First-principles data

rhombohedral TcF₆ (technetium hexafluoride) (#148) | DFT (LDA) | DOS within ~0.2 eV of E_F: 1.701 states/eV per atom
trigonal Ga₂Al₂NAs₃ (#156) | DFT-r2SCAN | enthalpy of formation: -0.46 eV per atom
monoclinic BeCuGaS₃ (#9), at the lattice parameters of BeCuGaSe₃ | DD-r2SCANH | calculated band-gap energy: 2.10 eV
cubic K₂HgF₆ (#225) | DFT (LDA) | DOS within ~0.2 eV of E_F: 0.757 states/eV per atom
SiC2N4 (Pn-3m), +1% biaxial strain in the (001) plane | WC | average volume per atom: 21.7 Å^3/atom
rhombohedral Mo₃S₄ (#148), -1.5% strain applied along the [1-100] axis | CHGNet 0.3.0 (machine-learned potential) | energy relative to the unstrained structure: 0.369 meV per atom | uniaxial stress (+ tensile, − compressive): -0.330 GPa
orthorhombic Ti₆RhCu (#65) | PET-OMat-S (machine-learned potential) | average volume per atom: 15.9 Å^3/atom
trigonal CaRhO₆Br (#149), (0001) in-plane biaxial strain of +1.2% | DFT-r2SCAN | energy relative to the unstrained structure: 3.326 meV per atom | average in-plane stress (σ_xx + σ_yy)/2 (tensile > 0): 3.717 GPa
rhombohedral Sn₅Ge₂Pb₃ (#160) | rSCAN | calculated band-gap energy: 0.00 eV
rhombohedral Sc₂In₂AlN₅ (#160), P = 20 GPa | DFT-PBEsol | average volume per atom: 10.3 Å^3/atom
Ca4P2ClI (R-3m) | DFT-r2SCAN | average volume per atom: 27.7 Å^3/atom
cubic MgCdGe (#216), +0.75% strain applied along the [111] axis | HISS | calculated E_g (direct): 0.720 eV
rhombohedral ScZn₃AlO₆ (#160) | AM05 | calculated E_g (direct): 2.276 eV
cubic Ni₈N (#225), +1% strain applied along the [001] axis | DFT-PBEsol | average volume per atom: 10.0 Å^3/atom
monoclinic Cu₄SnPbS₄Se₂ (#8) | DFT-r2SCAN | DOS within ~0.4 eV of E_F: 0.375 states/eV per atom
orthorhombic C₄H₆N₂Te₂Ge (#59) | rVV10 (remark: doubtful: it relaxed to a cell whose proportions differ from the given one's by over 8%) | lowest zone-centre optic mode frequency (negative when imaginary): 17.79 1/cm